Simulation summary

Task: estimate the GGA-PBEsol result for La6CN2 (space group P-1).
Answer: length of lattice vector a 3.636 angstrom, lattice parameter b 7.685 angstrom, unit cell dimension c 8.971 angstrom, mass density 6.287 g/cm^3, mean NN distance 2.508 angstrom and min. internuclear distance 2.496 angstrom

Task: estimate the r²SCAN result for La4IrZn3 (space group Fmmm).
Answer: length of lattice vector a 7.379 angstrom, lattice parameter b 7.378 angstrom, mass density 7.721 g/cm^3, mean NN distance 3.176 angstrom and average bond length from Ir to its 8 closest atoms 3.159 angstrom

Task: estimate the HSE06 result for Na3Sr3Sb2Bi (space group P-62m).
Answer: length of lattice vector a 8.297 angstrom, unit cell dimension c 4.890 angstrom, mass density 4.468 g/cm^3, mean NN distance 3.283 angstrom and min. internuclear distance 3.173 angstrom

Q: What does r²SCAN give for Ru2Co3Ni2 (space group R3m)?
A: The length of lattice vector a is 2.566 angstrom and the unit cell dimension c is 43.48 angstrom.